Simulation summary

Ca4Tl4S4BrCl3 [R3m, no. 160]; PET-OMat-S (machine-learned potential) (remark: doubtful: it includes the strain energy of another functional's geometry); E_mix (ref. CaTlSCl and CaTlSBr, both R3m) 0.126 meV per atom